First-principles data

We ran r2SCAN on Sr2Pt5Ga4 intermetallic [Fmmm, No. 69] and found that its interband ε2 (0.5 eV) is 102, its interband ε2 (0.75 eV) is 60, its interband ε2 (1 eV) is 37, its interband ε2 (1.25 eV) is 24, its interband ε2 (1.5 eV) is 19 and its interband ε2 (2 eV) is 11. When La2Fe2I [P63/mmc] is calculated with r2SCAN+rVV10, the interband ε2 (0.5 eV) is 13, the interband ε2 (0.75 eV) is 15, the interband ε2 (1 eV) is 16, the interband ε2 (1.25 eV) is 17, the interband ε2 (1.5 eV) is 15 and the interband ε2 (2 eV) is 18. We ran r2SCAN on strontium rhodium platinum silicide (SrRhPtSi2) [I-4m2, No. 119] and found that its interband ε2 (0.5 eV) is 47, its interband ε2 (0.75 eV) is 34, its interband ε2 (1 eV) is 28, its interband ε2 (1.25 eV) is 19, its interband ε2 (1.5 eV) is 16 and its interband ε2 (2 eV) is 10. We ran r2SCAN on hafnium bismuth arsenide (Hf2BiAs) [R3m, No. 160] and found that its interband ε2 (0.5 eV) is 51, its interband ε2 (0.75 eV) is 55, its interband ε2 (1 eV) is 37, its interband ε2 (1.25 eV) is 28, its interband ε2 (1.5 eV) is 24 and its interband ε2 (2 eV) is 21. When La3Pd2Pt2Ge4 [Immm] is calculated with r2SCAN, the interband ε2 (3 eV) is 9.7 and the interband ε2 (5 eV) is 8.5. When Ca3Zn2Ga [P4/mmm] is calculated with r2SCAN, the interband ε2 (0.5 eV) is 65, the interband ε2 (0.75 eV) is 30, the interband ε2 (1 eV) is 13, the interband ε2 (1.25 eV) is 8.7, the interband ε2 (1.5 eV) is 8.0 and the interband ε2 (2 eV) is 9.1. We ran r2SCAN on Mg4Ag5Au intermetallic [C2/m, No. 12] and found that its interband ε2 (3 eV) is 4.1 and its interband ε2 (5 eV) is 3.2. We ran r2SCAN on MgPd6Bi intermetallic [P4/mmm, No. 123] and found that its interband ε2 (3 eV) is 12 and its interband ε2 (5 eV) is 5.6. When yttrium bismuth oxide (Y2Bi2O7) [Fd-3m, No. 227] is calculated with r2SCAN, the interband ε2 (3 eV) is 1.1 and the interband ε2 (5 eV) is 5.5. When CaSi2 [I41/amd] is calculated with r2SCAN, the interband ε2 (3 eV) is 12 and the interband ε2 (5 eV) is 7.5. We ran r2SCAN on magnesium palladium telluride (Mg2Pd5Te) [Pbam, No. 55] and found that its interband ε2 (3 eV) is 9.5 and its interband ε2 (5 eV) is 5.4. When Ca2BiF2 [I4/mmm] is calculated with r2SCAN, the interband ε2 (3 eV) is 0.57 and the interband ε2 (5 eV) is 7.5.